First-principles data

We ran LDA on CuI₂Cl [#11] and found that its bulk modulus is 31 GPa.
We ran TM on Fe₇Ir [#123] and found that its density of states within about 0.4 eV of the Fermi level is 0.782 states/eV per atom, its spin polarisation near the Fermi level is 22.15 % and its largest spin moment on one atom is 2.547 μB.
We ran r2SCAN on Siᵢ× in Y₃Ag₂Si₄ [#12] (27-atom cell, chemical potentials of the pure elements) and found that its formation energy is 1.7 eV.
When F_O (4-fold site) in La₂ScPdO₆ [#12] (1 of 18 replaced) is calculated with r2SCAN, the lattice constant a is 10.34 Å, the lattice constant b is 5.542 Å, the lattice constant c is 5.622 Å, the mean distance from the doped site to its 2 nearest neighbours is 2.162 Å and the change in volume per atom is 2.567 %.